DFT results

Within transition-state theory on optB88-vdW//r2SCAN+rVV10, the reaction Si-H* + HfCp(OMe)3 → Si-Hf(C5H5)(OMe)2* + MeOH (HfCp(OMe)3 = (cyclopentadienyl)trimethoxohafnium) on dimerized Si(100)-(2×1) surface saturated with one H atom per dimer atom (1.18 nm² supercell, gas pressure 10 Pa) (remark: r2SCAN+rVV10 missed its lab check on sticking probabilities; with estimated vibrations) is found to have a decadic logarithm of the rate coefficient in s⁻¹ for reaction out of the adsorbed state at 250 °C of -0.4.
N on O's site in amorphous In-Zn oxide (In:Zn = 1:1) (charge 0, with N bonded to Zn at 1.99 Å, Zn at 2.01 Å, In at 2.09 Å, In at 2.24 Å) was studied in DFT (r2SCAN) (remark: a learned potential made the glass), where its net atomic charge of that N from Bader analysis equals -1.19 e.
H₂O on an otherwise clean Rh(111) surface (molecular adsorbate, areal density 1.01 nm⁻²) was studied in r2SCAN+rVV10, where its shortest bond from adsorbate O to surface Rh equals 2.24 Å and its largest change in O-H bond length on adsorption equals 0.009 Å.
Within r2SCAN+rVV10, the reaction [C4H10O3Si]H* + MoCl5 → [C4H10O3Si]MoCl4* + HCl at a full inhibitor layer of butyltrihydroxysilane (bound by Si(nBu)(OH)3 + OH* → SiC4H11O3* + H2O; 3.6 per nm²), less one molecule per cell, on amorphous Al₂O₃ with 7.2×10¹⁴ OH/cm² (1.11 nm² periodic slab model) (remark: one patch of a glass that a learned potential made; the reference layer relaxed to a lower form; the slab has a lower form) is found to have a Bader net atomic charge of the reacting O at the saddle point of -1.34 e, a Bader net atomic charge of the reacting H at the saddle point of 0.51 e, a Bader net atomic charge of the reacting Mo at the saddle point of 2.19 e and a Bader net atomic charge of the reacting Cl at the saddle point of -0.48 e.
Within LAK with a full core hole on r2SCAN geometries, a random O atom in amorphous InZnO_x (In/Zn = 1/3) (defect-free) (remark: such values missed their lab check; a learned potential made the glass) is found to have an intensity-weighted mean energy of the O K-edge absorption from 528 to 548 eV, averaged over the 6 sites bonded to 2 indium and 2 zinc atoms, with 1 eV broadening and calibration to the measured peak of ZnO of 538.44 eV, an intensity-weighted mean energy of the O K-edge absorption from 528 to 548 eV, averaged over the 3 sites bonded to 3 indium and 1 zinc atoms, with 1 eV broadening and calibration to the measured peak of ZnO of 538.26 eV, an intensity-weighted mean energy of the O K-edge absorption from 528 to 548 eV, averaged over the 11 sites bonded to 1 indium and 3 zinc atoms, with 1 eV broadening and calibration to the measured peak of ZnO of 538.49 eV and a 6-site mean of the normalised first moment M_1/M_0 of the O K-edge XAS for absorbers bonded to 4 Zn (528–548 eV integration window, 1 eV broadening, calibrated against the measured ZnO peak) of 538.60 eV.
Within transition-state theory on r2SCAN+rVV10, tricarbonyl(trimethylenemethane)ruthenium adsorbed on a full inhibitor layer of 1,3-dimethylimidazol-2-ylidene (bound by IMe + H* → C5H9N2*; 0.7 per nm²) on amorphous SiO₂ with 4.1×10¹⁴ OH/cm² (1.45 nm² periodic slab model) (remark: not checked against measurements; one patch of a glass that a learned potential made; the slab has a lower form; with estimated vibrations) is found to have an E_a(molecular desorption, 250 °C) in the Arrhenius rate law of 0.60 eV, a log10 of the pre-exponential for desorption of the adsorbed molecule without reaction, in s⁻¹, at 250 °C of 17.6, a 150 °C rate constant for desorption as the intact molecule, as log10(k/s⁻¹) of 10.4, a 250 °C rate constant for desorption as the intact molecule, as log10(k/s⁻¹) of 11.8 and a 350 °C rate constant for desorption as the intact molecule, as log10(k/s⁻¹) of 12.7.
Within r2SCAN+rVV10, one tungsten atom on free-standing monolayer 1H-MoSe₂ with a vacancy of one molybdenum and three of its selenium neighbours (cut from the upper face) (remark: not checked against measurements; assumes that the spin changes freely; leaving the opening costs more) is found to have a top-to-bottom penetration barrier (E_b) from the as-landed adsorbed state of 2.12 eV and a ΔE‡ for upward passage through the sheet, relative to the landing site on the lower face of 2.22 eV.
The reaction HCl(g) → Cl(surface) + 1/2 H2(g) on Cl adsorbed on clean Ru(0001), coverage 1.3 nm⁻² (in-plane supercell area: 0.76 nm2) was studied in RPBE//r2SCAN+rVV10 (remark: r2SCAN+rVV10 missed its lab check), where its cumulative average reaction energy up to this coverage, starting from zero equals -1.13 eV.
Within r2SCAN+rVV10//rev-vdW-DF2, the reaction SiHCH₂CHCH₂* → CH₂CHCH₂* + SiH* on Si-terminated PtSi(011) (axes b < a < c) (remark: the same calculation in rev-vdW-DF2 missed its lab check; the saddle has no imaginary mode on a rigid slab) is found to have an activation energy from the adsorbed reactant of 0.77 eV.
one As dopant at a first-layer Cu lattice site of the Cu(100) slab was studied in r2SCAN+rVV10 on rescaled rev-vdW-DF2 geometries (remark: the same calculation in rev-vdW-DF2 missed its lab check on pure metals), where its ΔE_sub (As from AsH₃(g) − 3/2 H₂(g), Cu to Cu(s)) equals -1.62 eV and its impurity segregation energy, E(this site) − E(same site type 5.4 Å deep) equals -1.19 eV.
the gas-phase dissociation Ni(CO)2(CNMe) → Ni(CO)(CNMe) + CO (CNMe: methyl isocyanide) was studied in r2SCAN-D4//ωB97X-D3(BJ) (remark: not checked against measurements), where its 0 K bond dissociation energy equals 1.78 eV.
the C11b MoSi₂(110)/C11b MoSi₂(110) contact with 11 atomic layers of Ta-terminated B1 TaN(111) inserted at the interface (stack listed bottom to top, 3:7:3 surface unit cells, maximum strain 3.3%, twist between close-packed rows of successive crystals 19° then 19°) was studied in r2SCAN + Landauer transport (remark: this method missed its lab check on sharp joins of pure metals; an idealized interface; sensitive to the cell, as the crystal has few channels; a lower structure may exist), where its Sharvin-corrected specific resistance equals 13.7 fΩ m², its average electron reflection coefficient equals 61.7 % and its area-normalized Landauer conductance equals 0.04493 ×10¹⁵ S/m².
A Ga atom (bonded to 4 O at 1.84 to 1.90 Å) in a-InGaZnO (In:Ga:Zn = 2:1:3) (non-defective cell, melt-quench realization 2) was studied in HSE06 on r2SCAN geometries (remark: such values missed their lab check; a learned potential made the glass), where its quadrupole interaction constant C_Q of the ⁷¹Ga nucleus equals -8.6 MHz.
Within DD-RSH-CAM, Sb on Ga's site in zinc-blende GaP [F-43m] (remark: a charge may not be stable) is found to have an acceptor ionization energy (0/-1) of 2.23 eV and an E_c − ε(0/-1) of 0.08 eV.
O⁻ production by DEA to gas-phase TaOF with TaF as the neutral fragment was studied in CCSD(T)//ωB97X-D3(BJ) (remark: not checked against measurements; spin-contaminated), where its thermochemical reaction threshold ΔE(0 K) equals 6.43 eV.
Within B2GP-PLYP-D3(BJ)//ωB97X-D3(BJ), the unimolecular gas-phase decomposition of Zn(SiH₃) to Zn + SiH₃ (remark: not checked against measurements) is found to have a 0 K bond dissociation energy of 0.59 eV.
Within r2SCAN+rVV10, a free-standing (001) slab of monoclinic (P21/c) HfO₂ with 4 cation layers (26 Å² surface cell, 2 H₂O added to each of the top and bottom faces) (remark: not checked against measurements) is found to have a distance between cation planes 1 and 2, counting inward from the surface (average of top and bottom faces) of 2.619 Å and a distance between cation planes 2 and 3, counting inward from the surface (average of top and bottom faces) of 2.595 Å.
Within CCSD(T)//ωB97X-D3(BJ), the gas-phase dissociative ionization e⁻ + GaMe(CF3) → GaMe + CF3⁺ + 2 e⁻ (remark: not checked against measurements) is found to have a thermochemical reaction threshold ΔE(0 K) of 10.44 eV.
the reaction 3 IrCp(CO)2(g) + 5/2 Si2H6(g) → Ir3Si5(s) + 3 CpH(g) + 6 CO(g) + 6 H2(g) was studied in rev-vdW-DF2 (remark: this method missed its lab check, putting depositions too far uphill), where its ΔE_rxn (electronic) equals -2.58 eV, its Gibbs reaction energy at 200 °C, all gases at 1 bar each equals -8.34 eV, its Gibbs reaction energy at 300 °C, all gases at 1 bar each equals -9.45 eV and its Gibbs reaction energy at 400 °C, all gases at 1 bar each equals -10.56 eV.
diffusion of the Ni self-interstitial along the Σ9 (221)[1-10] symmetric tilt grain boundary in CsCl-type NiAl was studied in DFT (r2SCAN) (remark: not checked against measurements), where its energy change on moving the defect from bulk NiAl to the boundary (negative if energetically favourable) equals -4.02 eV.
gas-phase TaO₂⁺ production via e⁻ + TaO₂(OH) → TaO₂⁺ + OH + 2e⁻ was studied in CCSD(T)//ωB97X-D3(BJ) (remark: not checked against measurements), where its thermochemical reaction threshold ΔE(0 K) equals 13.47 eV.
Within r2SCAN+rVV10, atomic O adsorbed on diamond(111), with one H on each top C atom (adsorbate density 1.14 nm^-2) (remark: the gap nearly closes, so it's sensitive to the cell and method; at best metastable, as a reacted form is lower in r2SCAN+rVV10) is found to have a q_ads (Bader, net) of -0.35 e, a ΔE_vac on adsorption of 1.15 eV and an absolute value of the Hirshfeld magnetic moment on the adsorbate of 1.57 μ_B.
Within r2SCAN+rVV10, the 180° domain wall on (100) in polar orthorhombic (Pca21) Hf0.75Zr0.25O2 (with the tetragonal pattern kept and the polar layers in register, cations ordered with one Zr in each 12-atom cell) (remark: not checked against measurements; the cell's two walls differ) is found to have a DW energy of 262.9 mJ/m², a barrier for the whole wall to move one step, with oxygen staying in its cation tetrahedron of 101.9 mJ/m² and a threshold field E_th for barrierless rigid DW displacement at 0 K, O ions remaining in their cation tetrahedra of 11 MV/cm.
The reaction Mo(CO)6 → Mo(CO)5* + CO* at a full inhibitor layer of C6H6 (bound by C6H6 → C6H5* + ½ H2; 2.6 per nm²), less one molecule per cell, on bare molybdenum(110) (1.54 nm² supercell, gas pressure 10 Pa) was studied in transition-state theory on optB88-vdW//r2SCAN+rVV10 (remark: not checked against measurements; no saddle was found; the product can fall back, so it assumes a further step that takes 1 s; the products lie above the transition state; with estimated vibrations), where its log10 of the site-normalized net reaction rate in s⁻¹ at 150 °C, with competing channels neglected equals -0.4, its log10 of the site-normalized net reaction rate in s⁻¹ at 250 °C, with competing channels neglected equals -0.3 and its log10 of the site-normalized net reaction rate in s⁻¹ at 350 °C, with competing channels neglected equals -0.3.